(001)-oriented MgK₂H₄ surface in I4/mmm, 13.4 Å slab / HSEsol / electron affinity 0.63 eV
Bi₂SnBa, (001) thin film, thickness t ≈ 9 Å (ordered-cell indices) / rMS-RPBEl / work function 3.69 eV
CrZnLa₂O₆ in R3̄, Al_Zn, sublattice concentration 1/4 / MVS / net spin moment of the cell 9 μB / largest spin moment on one atom 2.504 μB
(001)-oriented Cu₆Pt surface in I4/mmm, 11.4 Å slab / DFT-r2SCAN / work function 4.45 eV